First-principles data

CsNaBi (I4/mmm) by r2SCAN => net magnetic moment 0.00 μB per atom
CsCuZrSe$_{3}$ (Cmcm) by r²SCAN+rVV10 => net magnetic moment 0.00 μB per atom
BaLaN$_{4}$ (C2) by r²SCAN with the coupling to phonons => Sommerfeld coefficient γ in r2SCAN, with any correction for spin-orbit coupling 11.63 mJ/(mol K²)
Cs$_{2}$Te$_{2}$S (P2$_{1}$) by a fit to the RPA's screening (on r²SCAN's bands) => inverse range of the screening 1.11 Å⁻¹
AlSbTe (Pnma), (001) face by r²SCAN+rVV10 => ionization potential 5.55 eV
PbGa$_{2}$O$_{5}$ (P2$_{1}$/c), wavelength: 355, thickness: 2000, diameter: 80, bias: 5, gap: HSE06, bands: semilocal by AMSET (on r²SCAN's bands) => mobility of electrons in the photodiode 209.7 cm²/(V s), mobility of holes in the photodiode 2.3 cm²/(V s)
AlB2-type HfB2 (P6/mmm) by G0W0 from r²SCAN => lifetime of electrons at 2 eV by G0W0 32.7 fs, inelastic mean free path of electrons at 2 eV by G0W0 30.1 nm, inelastic mean free path of electrons at 5 eV by G0W0 4.0 nm
Zn3GaAl4 (R-3m) by r2SCAN => shear modulus 26 GPa, Young's modulus 72 GPa
Y$_{2}$SnS$_{4}$ (R$\bar{3}$m) by r2SCAN => bulk modulus 25 GPa
KGeSb (Pnma) by perturbation theory (r²SCAN) => electronic permittivity, as AMSET was given it 6.4
ScTiO$_{3}$ (Cc), (310) face by r2SCAN => surface energy 1.52 J/m²
Ni$_{3}$Te$_{4}$ (R$\bar{3}$m) by r²SCAN+rVV10 => shear modulus 22 GPa, Young's modulus 59 GPa
MoTc$_{2}$Si (P4$_{2}$/mmc) by r2SCAN => volume 14.0 Å³ per atom
BiZrNbO$_{6}$ (Pna2$_{1}$) by HSEsol => static dielectric constant 69.2
TlSmW$_{2}$O$_{8}$ (C2/c) by r²SCAN+rVV10 => bulk modulus 112 GPa
La$_{3}$Cu$_{3}$As$_{4}$ (I$\bar{4}$3d) by a learned potential, at 300 K with vibrations, on a structure that the potential relaxed and DFT didn't => volume at 300 K with vibrations by a learned potential 20.80 Å³ per atom
ordered Ta$_{1.5}$Nb$_{1.5}$Sn (R32) by r2SCAN => formation energy -0.15 eV per atom
LiTaFe$_{2}$Si$_{2}$ (P$\bar{3}$m1) by r2SCAN => bulk modulus 89 GPa
SrIn$_{2}$As$_{2}$ (P6$_{3}$/mmc), (10$\bar{1}$1) face by r2SCAN => surface energy 0.73 J/m²
TiTaRu4AlSi (P4/mmm) by HSE06 => formation energy -1.06 eV per atom
HfNbC$_{2}$ (R$\bar{3}$m) by r2SCAN => shear modulus 208 GPa, Young's modulus 500 GPa
scandium monogermanide (Cmcm), spin-orbit: if heavy by phonons alone in r²SCAN, at 300 K => phonon-limited resistivity at 300 K in r2SCAN, with any correction for spin-orbit coupling 21.77 μΩ cm, mean free path of electrons at 300 K in r2SCAN, with any correction for spin-orbit coupling 8.3 nm
Ga$_{19}$P$_{7}$Se$_{13}$ (Cm) by r²SCAN+rVV10 => net magnetic moment 0.00 μB per atom
Cs$_{2}$GaP (Fmmm) by r2SCAN => shear modulus 6 GPa, Young's modulus 16 GPa
lutetium nickelate (P2$_{1}$/c) by r²SCAN+U => largest atomic moment 1.49 μB, magnetisation 0.23 T, lead of parallel spins over the best other order 24 meV per magnetic atom [measured: ordered moment 0.7 μB (monoclinic P21/n, for Ni, smaller-moment Ni site, charge-ordered)]
RbRuOF$_{5}$ (P1) by optB86b-vdW => formation energy -2.01 eV per atom
CuBe$_{4}$O$_{5}$ (P4$_{2}$/mmc) by HSE06 => highest vibration at Γ, without the longitudinal shift, in HSE06 1073 cm⁻¹
KBa5Ru2H12OF (P4/m) by HSE06 => calculated least direct gap 3.60 eV
Y$_{5}$Zr$_{6}$NbN$_{12}$ (P4/mmm) by PBEsol => formation energy -1.80 eV per atom
dimolybdenum boride (Fddd), (133) face by r2SCAN => work function 4.24 eV
BaSn$_{5}$S$_{6}$ (P2$_{1}$), temperature: 600, bands: hse06, carriers: holes, doping: 19 by AMSET without the carriers' screening of phonons (r²SCAN's bands fitted to HSE06's, with spin-orbit coupling) => mobility of holes at 600 K by AMSET 3 cm²/(V s), mobility of holes at 600 K by AMSET along the second-best axis 3 cm²/(V s), share of polar phonons in the pure crystal's scattering of holes at 600 K 94 %, rate at which polar phonons scatter holes in the pure crystal at 600 K 295.1 per ps, mobility with 10¹⁹ holes per cm³ at 600 K by AMSET 3 cm²/(V s), conductivity with 10¹⁹ holes per cm³ at 600 K by AMSET 5 S/cm
Tl2In10Sn3Te19 (C2) by r²SCAN+rVV10 => lattice thermal conductivity in its best direction at 300 K by the Boltzmann equation in r2SCAN 0.31 W/(m K)